Within DFT (LDA), a Cl atom occupying a Se lattice site (site 2 of 2) in monoclinic SSe2 in P21 (1 in 24) (remark: doubtful: it includes the strain energy of another functional's geometry) is found to have a ΔE_sub of 0.8 eV.
BaTlAs in P3m1 was studied in DFT-PBEsol, where its lowest ω_opt(Γ) (< 0 if imaginary) equals 85.16 cm-1.